Sc2SbTe(0001) (P63/mmc), sites: 1; RPA, on RPBE's structures; adsorption energy of H in the RPA: -1.00 eV; adsorption energy of CO in the RPA: -3.45 eV; adsorption energy of H less that of CO in the RPA: 2.45 eV
Pd4ZnSi (Pnma); DFT-r2SCAN; bulk modulus: 169 GPa
Co4Ga13(11-1) (C2/m); DFT-r2SCAN; adsorption energy of whole N2 in r2SCAN: -1.05 eV
LiCd2GaS4 (I-42m); DFT-r2SCAN; electronic permittivity by r2SCAN: 4.96
Hf2AuAl3 (P63/mmc), no spin; DFT-r2SCAN; formation energy: -0.59 eV/atom
VPt8(301) (I4/mmm), slab: large; DFT-r2SCAN; adsorption energy of S by r2SCAN: -1.97 eV
Ba2DyBiO6(100) (Fm-3m); DFT-r2SCAN; surface energy: 1.06 J/m2
Y3NiRh(100) (P21/m), without spin polarization; DFT-r2SCAN; surface energy: 0.98 J/m2